- SnB2TiSe6 in R-3: HISS me* 0.41 m₀
- LuRbTe2 in R-3m: WC mh* (harmonic average over directions) 0.295 m₀
- Cu2AuSbS4 in I-42m, +2% uniaxial strain along [001], other dimensions held: DFT (r2SCAN) (remark: without LO-TO splitting) highest Γ-point phonon frequency 308 1/cm
- Zr2TaSiC4 in P3m1, +1.5% biaxial strain in the (11-20) plane: DFT (PBEsol) (remark: without LO-TO splitting) highest Γ-point phonon frequency 735 1/cm